* fluorite-type RhH2: derived from ABINIT (r²SCAN) and from the RPA on formation and cohesion (on PBE's orbitals) shift in formation energy E_f due to the RPA correction 0.13 eV/atom
* rock-salt ScAs (space group #225): derived from our DFT code (r²SCAN) and from the RPA on formation and cohesion (on PBE's orbitals) shift in formation energy E_f due to the RPA correction 0.12 eV/atom
* Zr2Zn (space group I4/mmm): derived from our DFT code (r²SCAN) and from the RPA on formation and cohesion (on PBE's orbitals) shift in formation energy E_f due to the RPA correction 0.01 eV/atom
* MgNiH3 (space group Pm-3m): derived from our DFT code (PBEsol) and from the RPA on formation and cohesion (on PBE's orbitals) shift in formation energy E_f due to the RPA correction 0.15 eV/atom